Computed values

transition-state theory on optB88-vdW//r2SCAN+rVV10 (no better than guessing on published processes) run on bare Mo(110) versus methylated amorphous SiO2 (a model of SiOCH), with 2.8 Si-CH3 and 1.4 OH per nm², initial uptake of tricarbonyl(trimethylenemethane)ruthenium after the inhibitor bis(dimethylamino)dimethylsilane (100 Pa; a layer with a one-molecule gap in each cell wherever it stays, which leaves SiOCH with none), precursor at 10 Pa (remark: r2SCAN+rVV10 missed its lab check on sticking probabilities; first steps on ideal surfaces, not a film's selectivity; one patch of a glass that a learned potential made; the limits are for a further step that takes 1 s or no time; the slab may have a lower form; this approach missed its lab check on selectivity; uptake on Mo(110) may be too high; uptake on SiOCH may be too low) finished: lower limit of log10 of the uptake-rate ratio Mo(110)/SiOCH at 250 °C = 7.5, lower limit of log10 of the uptake-rate ratio Mo(110)/SiOCH at 350 °C = 7.0, upper bound on log10 of the uptake-rate ratio, Mo(110) to SiOCH, at 250 °C = 9.1, upper bound on log10 of the uptake-rate ratio, Mo(110) to SiOCH, at 350 °C = 10.5